First-principles data

baddeleyite (zirconium dioxide), Pb on the Zr site (Pb_Zr), charge +1, spin 1/2, about C1 symmetry, nucleus: Zr with 7 O at 2.06 to 2.28 Å, 2.13 Å from the atom with the most spin by hybrid DFT (HSE06) (remark: the isotropic part lacks core polarization) → ⁹¹Zr anisotropic hyperfine coupling constant b (A∥ = a + 2b) 0.43 MHz
ordered Hf0.5Zr0.5O2 [Pc, No. 7], F–F defect pair (F_O–F_O), polar orthorhombic phase, Hf and Zr in alternate (001) planes, charge -1, spin 1/2, on the O site with 1 Hf and 2 Zr at a mean 2.11 Å and the O site with 1 Hf and 2 Zr at a mean 2.11 Å, about C1 symmetry, nucleus: Zr with 5 O at 2.17 to 2.80 Å and 2 F at 2.20 to 2.32 Å, with the most spin by hybrid DFT (HSE06) (remark: hardly checked against measurements for such a metal; this charge is never the stable one; the orbital term is left out, and may be large; the isotropic part lacks core polarization) → ⁹¹Zr anisotropic hyperfine coupling constant b (A∥ = a + 2b) -13.2 MHz